amorphous-phase InGaZnO4, Ga atom (bonded to 4 O; 3.12 Å from the defect) at an O vacancy holding two H (charge 0; as two H on metals; the missing O was bonded to 3 In and 1 Zn; nearest metals Zn at 1.9 Å, In at 2.2 Å, In at 2.2 Å, In at 2.3 Å and Zn at 3.0 Å) by HSE06 on r2SCAN geometries (remark: such values missed their lab check; a learned potential made the glass) -> quadrupole coupling C_Q of ⁷¹Ga 9.6 MHz
amorphous In-Ga-Zn-O (In:Ga:Zn = 2:1:1), Ga atom (bonded to 6 O at 1.87 to 2.13 Å), defect-free, melt-quenched sample 4 by LAK on r2SCAN geometries (remark: such values missed their lab check; a learned potential made the glass) -> quadrupole coupling C_Q of ⁷¹Ga -16.2 MHz
amorphous GaZnO_x (Ga/Zn = 5/1), Ga atom (bonded to 4 O; 3.34 Å from the defect) at an O vacancy (charge 0; the missing O was bonded to 2 Ga and 1 Zn; nearest metals Ga at 1.6 Å, Ga at 1.8 Å, Zn at 2.5 Å, Ga at 3.0 Å and Ga at 3.3 Å) by HSE06 on r2SCAN geometries (remark: such values missed their lab check; a learned potential made the glass) -> quadrupole coupling C_Q of ⁷¹Ga -8.3 MHz
amorphous In-Ga-Zn oxide (In:Ga:Zn = 1:3:6), Ga atom (bonded to 4 O at 1.84 to 1.90 Å), defect-free, quenched sample 2 by r2SCAN with semicore states (remark: such values missed their lab check; a learned potential made the glass) -> quadrupole coupling C_Q of ⁷¹Ga 14.4 MHz
amorphous In-Ga-Zn-O (In:Ga:Zn = 1:3:2), Ga atom (bonded to 4 O; 3.63 Å from the defect) at interstitial H (charge +1; as a hydroxyl; nearest metals Ga at 2.3 Å, Zn at 2.4 Å, Ga at 3.3 Å, Zn at 3.3 Å and Zn at 3.4 Å) by HSE06 on r2SCAN geometries (remark: such values missed their lab check; a learned potential made the glass) -> quadrupole coupling C_Q of ⁷¹Ga -10.0 MHz
amorphous-phase Ga2O3, Ga atom (bonded to 4 O; 3.51 Å from the defect) at interstitial H (charge -1; as a hydroxyl; nearest metals Ga at 2.4 Å, Ga at 2.4 Å, Ga at 2.8 Å, Ga at 3.2 Å and Ga at 3.4 Å) by HSE06 on r2SCAN geometries (remark: such values missed their lab check; a learned potential made the glass; metals trap two of the electrons, and in HSE06 such forms are almost never as stable as charge +1; includes a lasting rearrangement of the glass; the sign means little, as η is near 1) -> quadrupole coupling C_Q of ⁷¹Ga -13.5 MHz
amorphous GaZnO_x (Ga/Zn = 1/1), Ga atom (neighbours O at 1.83, 1.85 and 1.91 Å; H at 1.56 Å; nearest metal Zn at 2.85 Å; 1.56 Å from the defect) at interstitial H (charge -1; as H on metal; nearest metals Ga at 1.6 Å, Zn at 2.4 Å, Ga at 3.0 Å, Ga at 3.2 Å and Zn at 3.3 Å) by r2SCAN (remark: such values missed their lab check; a learned potential made the glass; usually not the lowest form at this charge) -> quadrupole coupling C_Q of ⁷¹Ga -21.0 MHz, field-gradient asymmetry η 0.87
amorphous In-Ga-Zn-O (In:Ga:Zn = 3:1:1), Ga atom (with a share of the trapped electrons; neighbours O at 1.78, 1.92 and 2.02 Å; nearest metal Ga at 2.34 Å; 3.4 Å from the defect) at interstitial H (charge -1; as a hydroxyl; nearest metals Ga at 2.5 Å, In at 2.7 Å, In at 3.0 Å, In at 3.0 Å and In at 3.3 Å) by LAK on r2SCAN geometries (remark: such values missed their lab check; a learned potential made the glass; it may ionize in a larger cell; metals trap two of the electrons, and in HSE06 such forms are almost never as stable as charge +1; includes a lasting rearrangement of the glass) -> quadrupole coupling C_Q of ⁷¹Ga -40.1 MHz, field-gradient asymmetry η 0.46
amorphous GaZnO_x (Ga/Zn = 2/1), Ga atom (bonded to 4 O; 3.74 Å from the defect) at an O vacancy holding one H (charge -1; as H on metal; the missing O was bonded to 3 Ga; nearest metals Ga at 1.4 Å, Ga at 1.6 Å, Ga at 2.2 Å, Ga at 3.4 Å and Zn at 3.4 Å) by r2SCAN (remark: such values missed their lab check; a learned potential made the glass; metals trap two of the electrons, and in HSE06 such forms are almost never as stable as charge +1) -> quadrupole coupling C_Q of ⁷¹Ga 9.9 MHz, field-gradient asymmetry η 0.29
amorphous In-Ga-Zn oxide (In:Ga:Zn = 1:4:1), Ga atom (bonded to 4 O; 3.35 Å from the defect) at an O vacancy holding two H (charge 0; as two H on metals; the missing O was bonded to 1 In and 2 Ga; nearest metals Ga at 2.1 Å, Ga at 2.4 Å, In at 2.5 Å, Ga at 2.9 Å and Ga at 3.3 Å) by r2SCAN (remark: such values missed their lab check; a learned potential made the glass; the sign means little, as η is near 1) -> quadrupole coupling C_Q of ⁷¹Ga -17.9 MHz, field-gradient asymmetry η 0.99
amorphous In-Ga-Zn-O (In:Ga:Zn = 1:2:1), Ga atom (neighbours O at 1.75, 1.83, 1.84 and 2.17 Å; nearest metal Ga at 2.77 Å; 2.64 Å from the defect) at an O vacancy (charge +2; the missing O was bonded to 3 Ga; nearest metals Ga at 2.5 Å, Ga at 2.6 Å, Ga at 2.8 Å, Zn at 3.5 Å and Ga at 3.6 Å) by r2SCAN (remark: such values missed their lab check; a learned potential made the glass; includes a lasting rearrangement of the glass) -> quadrupole coupling C_Q of ⁷¹Ga 45.3 MHz, field-gradient asymmetry η 0.39
amorphous In-Ga-Zn oxide (In:Ga:Zn = 2:2:1), Ga atom (bonded to 4 O at 1.82 to 1.87 Å) (the higher in coupling of 2 such), defect-free, quenched sample 8 by LAK on r2SCAN geometries (remark: such values missed their lab check; a learned potential made the glass) -> quadrupole coupling C_Q of ⁷¹Ga 19.4 MHz